First-principles data

crystal & system & theory & remark & initial-state O 1s core-level binding energy shift relative to the O average in the defect-free film [eV] & initial-state O 1s core-level shift (CLS) from the same atom's binding energy in the pristine structure [eV] \\
\hline
amorphous In-Ga-Zn oxide (In:Ga:Zn = 3:2:1) & O atom (bonded to 2 In, 1 Ga and 1 Zn; 3.30 Å from the defect) at an O vacancy (charge 0; the missing O was bonded to 1 In, 1 Ga and 1 Zn; nearest metals In at 1.8 Å, Ga at 2.5 Å, Zn at 2.6 Å, Zn at 2.7 Å and In at 3.3 Å) & r2SCAN & not checked against measurements; a learned potential made the glass; it may ionize in a larger cell; with the core hole its sign may differ & 0.54 & -0.08 \\
gallium zinc oxide (amorphous, 2 Ga per 1 Zn) & O atom (bonded to 3 Ga; 3.70 Å from the defect) at an O vacancy (charge +2; the missing O was bonded to 2 Ga and 2 Zn; nearest metals Ga at 2.2 Å, Zn at 2.4 Å, Ga at 2.4 Å, Zn at 2.7 Å and Zn at 2.8 Å) & r2SCAN & not checked against measurements; a learned potential made the glass; without the cell's charged background, about 0.2 eV higher per unit of positive charge; with the core hole its sign may differ & 0.87 & 0.30 \\
amorphous mixed oxide of indium, gallium and zinc in the atomic proportions 1:2:1 & O atom (bonded to 2 In and 1 Ga; 3.11 Å from the defect) at an O vacancy with one H 3.3 Å away (charge -1; as H on metal; the missing O was bonded to 2 Ga and 1 Zn; the metals nearest to the vacant site are In at 1.5 Å, Ga at 1.8 Å, Zn at 2.1 Å, In at 3.2 Å and Ga at 3.3 Å) & r2SCAN & not checked against measurements; a learned potential made the glass; metals trap two of the electrons, and in HSE06 such forms are almost never as stable as charge +1; without the cell's charged background, about 0.2 eV higher per unit of positive charge; with the core hole its sign may differ & -0.40 & -0.17 \\
indium zinc oxide (amorphous, 5 In per 1 Zn) & O atom (bonded to 2 In and 2 Zn; 2.94 Å from the defect) at an O vacancy (charge 0; the missing O was bonded to 3 In; nearest metals In at 1.5 Å, In at 1.9 Å, In at 2.7 Å, In at 2.8 Å and Zn at 2.9 Å) & r2SCAN & not checked against measurements; a learned potential made the glass; with the core hole its sign may differ & 0.07 & 0.25 \\